Simulation summary

HfF4(100), ligand transfer F* + Si(CH3)3(NMe2) → NMe2* + SiF(CH3)3, which hands NMe2 to a top Hf atom (originally bonded to 6 F), in-plane supercell area: 1.52 nm2 | rev-vdW-DF2//r²SCAN+rVV10 (remark: not checked against measurements) | binding energy of the reactant on the surface before reaction (negative if bound): -1.45 eV | reaction energy ΔE = E(separated products) − E(separated reactants): -0.27 eV | energy of the adsorbed product state with respect to the separated reactants: -0.85 eV | desorption energy of the product molecule: 0.58 eV
Ge(100) 2×1 with both atoms of every dimer bearing one I, etch step (*Ge)2(*GeI)GeI + HF(g) → (*Ge)2GeIF + *GeHI (HF breaking the Ge-Ge dimer bond), in-plane supercell area: 1.28 nm2 | rev-vdW-DF2//r²SCAN+rVV10 (remark: not checked against measurements) | binding energy of the reactant on the surface before reaction (negative if bound): -0.19 eV | reaction energy ΔE_r from the isolated reactants to the product: 0.83 eV | reaction energy ΔE = E(product) − E(separated reactants), most favorable site found: 0.60 eV
hydrogen-passivated silicon (110) surface outside the reaction site, reaction AsH3(g) → AsH2* + H* (dissociative adsorption) at two top atoms that face each other across a trough (bare Si and bare Si), 1.25 nm² simulation cell | rev-vdW-DF2//r²SCAN+rVV10 (remark: not checked against measurements) | pre-reaction adsorption energy, negative when bound: -0.25 eV | overall reaction energy, from the separated reactants to the product: -2.61 eV
low-cristobalite SiO2(101) with 4.9 NH2 per square nanometre, etch step (*O)2SiF2 + HCl(g) → (*O)SiClF2 + *OH (HCl breaking the Si-O back bond; once the site has reacted with 1 HF), lateral cell size: 1.63 nm² | HSE06-D3(BJ)//r²SCAN+rVV10 with a ωB97M-V cluster correction (remark: not checked against measurements; a proton is already shared or passed in the adsorbed state; the surface is metastable, as it has a lower form) | initial-state adsorption energy E_ad (negative for binding): -0.55 eV
amorphous HfO2 surface with 6.7 OH groups per square nanometer, reaction O-H* + InMe3 → O-InMe2* + CH4 (first ligand exchange), computational cell spanning 1.19 nm^2 | rev-vdW-DF2//r²SCAN+rVV10 (remark: not checked against measurements; one patch of a glass that a learned potential made) | reactant E_ad (negative for exothermic adsorption): -0.92 eV | reaction energy after byproduct desorption, relative to the separated reactants: -1.89 eV | energy of the separated products relative to the separated reactants for the best site identified: -1.97 eV | pre-desorption reaction energy E_rxn (vs. separated reactants): -2.06 eV | desorption energy of the gaseous byproduct: 0.17 eV
amorphous InGaZnO4 with 6.9 OH per nm², reaction O-H* + Sn(iPr)(NMe2)3 → O-Sn(iPr)(NMe2)2* + HNMe2 (first ligand exchange), 1.16 nm² cell | HSE06-D3(BJ)//r²SCAN+rVV10 (remark: not checked against measurements; one patch of a glass that a learned potential made) | reactant E_ad (negative for exothermic adsorption): -1.65 eV | reaction energy after byproduct desorption, relative to the separated reactants: -1.60 eV | energy of the separated products relative to the separated reactants for the best site identified: -2.14 eV | pre-desorption reaction energy E_rxn (vs. separated reactants): -2.19 eV | desorption energy of the gaseous byproduct: 0.59 eV
otherwise H-saturated Ge(001)(2×1), reaction Ge2H6(g) → GeH3* + GeH3* (dissociative adsorption; GeH3 goes to the Ge atom and GeH3 to the Ga atom) at the two atoms of one dimer (bare Ge and bare Ga), 2.56 nm² simulation cell | r²SCAN+rVV10 (remark: not checked against measurements) | pre-reaction adsorption energy, negative when bound: -0.55 eV | overall reaction energy, from the separated reactants to the product: -1.20 eV
OH/H-terminated Si0.5Ge0.5(100) (OH on Si and H on Ge in each dimer, alternating sides of the row), etch step (*Ge)(*GeH)(*Si)Si(OH) + HBr(g) → (*Ge)(*Si)SiBr(OH) + *GeH2 (HBr breaking the Si-Ge dimer bond), initial d(Si–O) = 1.66 Å, d(Si–Si) = 2.36 Å, d(Si–Ge) = 2.40 and 2.46 Å at the reacting Si, 2.46 Å bond cleaved, 1.22 nm² supercell | r²SCAN+rVV10 (remark: not checked against measurements; one random arrangement of the alloy) | initial-state adsorption energy E_ad (negative for binding): -0.45 eV | energy of the product state with respect to the non-interacting reactants: -1.11 eV
hydrogen-terminated Ge(001)-2×1 surface, reaction CH3(g) + H* → CH4(g) (abstraction by a radical) at a surface Sn atom next to Ge, 2.56 nm² simulation cell | HSE06-D3(BJ)//r²SCAN+rVV10 (remark: not checked against measurements; an electron probably moves on adsorption; the surface has already gained unpaired spins) | pre-reaction adsorption energy, negative when bound: -0.62 eV
hydroxylated α-Al2O3(0001), with 15.3 bridging OH per nm², reaction O-H* + Sn(tBu)(NMe2)3 → O-Sn(tBu)(NMe2)2* + HNMe2 (first ligand exchange), computational cell spanning 1.37 nm^2 | RPBE//r²SCAN+rVV10 (remark: not checked against measurements) | reactant E_ad (negative for exothermic adsorption): 0.81 eV | energy of the separated products relative to the separated reactants for the best site identified: 0.41 eV | pre-desorption reaction energy E_rxn (vs. separated reactants): 2.17 eV
ZnF2(110) carrying one additional ZnF2 formula unit, ligand transfer F* + TiCl4 → Cl* + TiFCl3, which hands Cl to the added Zn atom (originally bonded to 5 F), in-plane supercell area: 1.65 nm2 | HSE06-D3(BJ)//r²SCAN+rVV10 (remark: not checked against measurements) | binding energy of the reactant on the surface before reaction (negative if bound): -1.74 eV | energy of the adsorbed product state with respect to the separated reactants: -1.37 eV | ΔE_r between separated reactants and separated products, surface in its lowest-lying structure found: -0.67 eV
LaCl3(10-10), ligand transfer Cl* + Sn(acac)2 → acac* + SnCl(acac), which hands acac to a top La atom (originally bonded to 8 Cl), in-plane supercell area: 1.96 nm2 | ωB97M-V//r²SCAN+rVV10 (remark: not checked against measurements) | binding energy of the reactant on the surface before reaction (negative if bound): -1.39 eV | reaction energy ΔE = E(separated products) − E(separated reactants): -0.77 eV | energy of the adsorbed product state with respect to the separated reactants: -1.64 eV | desorption energy of the product molecule: 0.87 eV